Calculated properties

1. Ga₂Sn₄BiAs [Aem2], +3.6% (001) biaxial strain: DFT (LDA) density of states within about 0.4 eV of the Fermi level 0.196 states/eV per atom
2. CsTlIn₂Cl₄ [P2/m]: HSE12 (remark: doubtful) mean electron mass 0.42 electron masses
3. Zr₄FeCu₃ [P4/mmm]: SevenNet-0 (machine-learned potential) (remark: doubtful: it relaxed to a cell whose proportions differ from the given one's by over 8%) shear modulus (Hill average) 24.07 GPa, Young's modulus (Hill average) 67.87 GPa, elastic constant C11 146.3 GPa, elastic constant C12 120.6 GPa, elastic constant C13 112.0 GPa, elastic constant C33 146.1 GPa
4. C₁₂H₈AgN₅O₃ [C2]: r2SCAN+D3(BJ) (remark: doubtful) hole mass (harmonic mean over directions) 4.003 m_e
5. BaCaMg₄P₄ [Cmme]: DFT (r2SCAN) mean electron mass 0.31 electron masses
6. Ga₂BiO₅ [C2/c]: DFT (r2SCAN) volume 11.9 Å³ per atom
7. C₁₀H₈Br₂F₂N₂Pt [P1̄], under 0.5 GPa: r2SCAN+D3(BJ) calculated band gap 2.40 eV
8. half-Heusler ZrPdPb [F-43m]: DFT (PBEsol) energy of formation -0.57 eV per atom
9. Fe13Ge3 [Pm-3m], +1.5% biaxial strain in the (001) plane: MACE-MPA-0 (machine-learned potential) volume 12.1 Å³ per atom
10. Fe₇Pt [P4/mmm]: SevenNet-0 (machine-learned potential) (remark: without LO-TO splitting) top optical phonon 232 cm⁻¹
11. ZrSnO4 [P-421m]: DFT (r2SCAN) energy relative to the I41md order -0.246 meV/atom
12. CsSrCO3F [P-6m2], -3% biaxial strain in the (11-20) plane: hybrid DFT (HSE06) strain normal to the (11-20) plane 2.496 %
13. CrFe₅Al₂ [I4/mmm], ε_[001] = -2.4%, uniaxial: PET-OMat-S (machine-learned potential) volume 11.3 Å³ per atom
14. BaPbMo₂O₈ [I4̄]: hybrid DFT (HSE06) calculated band gap 4.61 eV
15. Mn₂FeIr₂CoGa₂ [P4̄m2]: DFT (PBEsol) transverse speed of sound in a polycrystal 2.590 km/s, elastic Debye temperature 373.4 K
16. CrAlF6 [P4/mmm], P4/mmm order with 67% unlike pairs: LDA+U calculated band gap 2.16 eV